First-principles data

Q: What does LDA give for ordered Zr0.5Ti0.5N in C2/m (remark: doubtful: it includes the strain energy of another functional's geometry)?
A: The enthalpy of formation is -2.10 eV per atom.

Task: estimate the r2SCAN result for NbMoHfN3 in Imm2 (remark: doubtful: it includes the strain energy of another functional's geometry).
Answer: enthalpy of formation -1.19 eV per atom

Q: What does r2SCAN give for Bi2Ru in Pnnm?
A: The enthalpy of formation is 0.09 eV per atom.

Task: estimate the PET-MAD-S 1.6 (machine-learned potential) result for ordered In0.2Ga0.8P0.4Sb0.6 in R3m.
Answer: enthalpy of formation -0.28 eV per atom

Task: estimate the PET-MAD-S 1.6 (machine-learned potential) result for PbVCSn in Pmm2.
Answer: enthalpy of formation 0.58 eV per atom

Measurements on SrF2 (Fm-3m) find a formation enthalpy of -1213 kJ/mol.
Task: estimate the PBE+D2 result for fluorite-type SrF2.
Answer: enthalpy of formation -4.07 eV per atom

Task: estimate the PBE result for V4Nb2N3 in C2/m.
Answer: enthalpy of formation -0.93 eV per atom

Task: estimate the LDA result for CoOs in Pm-3m (remark: doubtful: it includes the strain energy of another functional's geometry).
Answer: enthalpy of formation 0.41 eV per atom

Q: What does rev-vdW-DF2 give for AlTa6GeC4 in P-6m2 (remark: doubtful: it includes the strain energy of another functional's geometry)?
A: The enthalpy of formation is -0.63 eV per atom.

Task: estimate the PBEsol result for ordered YNi4Ga0.5Al0.5 in Cmmm.
Answer: enthalpy of formation -0.51 eV per atom

Task: estimate the SevenNet-l3i5 (machine-learned potential) result for BiFeRu2 in Fm-3m.
Answer: enthalpy of formation 0.34 eV per atom

Q: What does PBE+U give for RhCoO3 in Cmcm?
A: The enthalpy of formation is -1.19 eV per atom.